DFT results

r2SCAN+SOC run on D022 Pd3In, Tl_In, on 1 of 8 sublattice sites (remark: doubtful: it includes the strain energy of another functional's geometry) finished: energy of substitution = 0.98 eV
r2SCAN meta-GGA run on Ag2InSe2S [Cc], Cd substituting for In, 1 in 6 finished: energy of substitution = 0.99 eV
TPSS run on orthorhombic In2AlAs3 [C222_1], Ge_As (next to 2 Al and 2 In), on 1 of 12 sublattice sites (remark: doubtful: it includes the strain energy of another functional's geometry) finished: energy of substitution = 1.50 eV
r2SCAN meta-GGA run on cubic perovskite BaMoO3 [Pm-3m], Sn_Mo, on 1 of 8 sublattice sites (remark: doubtful) finished: energy of substitution = 1.71 eV
r2SCAN+SOC run on monoclinic Pt4AuSn [P2_1/m], Al_Pt (next to 1 Au, 10 Pt and 1 Sn), on 1 of 16 sublattice sites (remark: doubtful: it includes the strain energy of another functional's geometry) finished: energy of substitution = -1.93 eV
MS-B86bl run on tetragonal ordered Cd0.5Zn0.5S [I-4m2], Se_S (next to 2 Cd and 2 Zn), on 1 of 16 sublattice sites (remark: doubtful: it includes the strain energy of another functional's geometry) finished: energy of substitution = 0.13 eV
DFT (PBEsol) run on tetragonal Mn2Co5Ni [I4/mmm], vanadium-on-Mn substitution, on 1 of 8 sublattice sites finished: energy of substitution = -0.82 eV
r2SCAN+rVV10 run on Sr2GeO4 [P21/c], Se substituting for O (site 1 of 4), 1 in 16 finished: energy of substitution = 3.60 eV
optB88-vdW run on Cu3Au-type TiIr3, La_Ti, on 1 of 8 sublattice sites (remark: doubtful: it includes the strain energy of another functional's geometry) finished: energy of substitution = 2.66 eV
r2SCAN meta-GGA run on hexagonal Au3Ag2Bi3 [P6_3/mcm], In_Ag, on 1 of 8 sublattice sites finished: energy of substitution = -0.16 eV
r2SCAN+SOC run on PdGeS [Pca21], As substituting for Ge, 1 in 8 (remark: doubtful: it includes the strain energy of another functional's geometry) finished: energy of substitution = 0.31 eV
SevenNet-l3i5 (machine-learned potential) run on Ag2FeGeSe4 [Pm], Sb substituting for Ge, 1 in 4 finished: energy of substitution = 0.54 eV
DFT (PBEsol) run on Ta2Te3, S_Te (site 2 of 3) in a sheet, on 1 of 18 sublattice sites finished: energy of substitution = -1.01 eV
DFT (PBEsol) run on cubic Zr4Co7Ge6 [Im-3m], Sb_Ge, on 1 of 12 sublattice sites finished: energy of substitution = 0.94 eV
r2SCAN meta-GGA run on orthorhombic MgLa2Zn3In4 [C222], Cd_In (site 2 of 3), on 1 of 12 sublattice sites finished: energy of substitution = 0.27 eV
DFT (PBEsol) run on Sr2MgPoO6 [C2/m], Br substituting for Po, 1 in 4 finished: energy of substitution = 4.32 eV